DFT results

| Compound | Symmetry | System | Theory | Remark | Mean electron mass [m_e] |
|---|---|---|---|---|---|
| C4H12Cl2PtS2 | P21/c | at 0.5 GPa | vdW-DF-C09 | - | 1.39 |
| CdZrN2 | I41/amd | - | r2SCAN | - | 0.23 |
| Pb2ZrO2Se2 | #139 | +3% uniaxial deformation along [110] | SOGGA | - | 0.24 |
| KZn2I5 | C2 | - | r2SCAN | - | 0.38 |
| C6H2Br2N2O | #19 | - | rev-vdW-DF2 | - | 4.70 |
| Sr2MgH6 | #164 | ε = +2% along [11-20], all other strain components zero | r2SCAN | doubtful | 0.43 |
| chalcopyrite MgSiP2 | - | -3% uniaxial deformation along [110] | LAK | - | 0.36 |
| TiSHCl | R3m | - | TM | - | 1.64 |
| Ge2N2O | #36 | - | LDA | - | 0.32 |
| thoreaulite (Ta2SnO6) | - | (010) in-plane biaxial strain of -1.5% | HSE06 | - | 1.55 |
| LiBa2AgP2 | #187 | - | r2SCAN | - | 0.45 |
| HfPtO4 | #12 | - | rev-vdW-DF2 | doubtful | 3.50 |
| C20H14S2 | #14 | at p = 4 GPa | r²SCAN+D3(BJ) | - | 1.15 |
| FeSi2 | #64 | at p = 6 GPa | PBEsol | doubtful: two programs disagree under PBEsol | 4.86 |
| NaTl2TaSe4 | #121 | - | PBEsol | - | 0.83 |
| Hf2Ni2AlAs | #122 | - | r2SCAN | doubtful: the result may have an error that comes from the set-up or the analysis | 0.64 |
| LuInSe2 | #166 | - | HSE06 | - | 0.90 |
| Li3LaAs2 | #164 | - | HSE06 | - | 0.29 |
| LiBi2NbSe6 | #12 | - | r2SCAN | - | 0.38 |
| C4H10F4SiS2 | P21/c | on the lattice of C4H10F4GeS2 | r²SCAN+D3(BJ) | - | 1.34 |
| KAgC2N2 | #166 | ε = -3% along [1-100], all other strain components zero | PBEsol | doubtful | 0.78 |
| Ga4AlAsP4 | Imm2 | +4.5% shear strain between [100] and [010] | SCAN+rVV10 | - | 0.34 |
| SeF6 | #229 | at p = 6 GPa | r2SCAN | - | 0.77 |
| SnFBr | C2/m | - | rev-vdW-DF2 | - | 0.53 |